Calculated properties

Within DFT (PBE), α-titanium aluminum carbide 312 is found to have a mean atomic volume of 12.8 Å3/atom.

Within DFT (PBE), NiH (nickel hydride) (Fm-3m) is found to have a mean atomic volume of 6.4 Å3/atom.